{"formula": "Al", "sg": "Fm-3m, #225", "case": "(111) cleavage through a layer of substitutional Co on Al sites, 3.63 Co atoms/nm² (1 per 4 primitive surface cells), charge-neutral supercell, cleaved between atomic layers 2.30 Å apart", "xc": "RPBE on rescaled r2SCAN geometries", "remark": "the same calculation in r2SCAN missed its lab check; may be of another magnetic state", "change in relaxed ideal work of fracture per Co atom (energy at the new surface minus that in the bulk, negative if embrittling) [eV]": 0.29, "relative change in relaxed cleavage energy compared with the pristine crystal [%]": 10.8}